tantalum(V) nitride (#63), neutral point defect V_N | DFT-r2SCAN | change of the net moment by a vacancy: 0.00 μB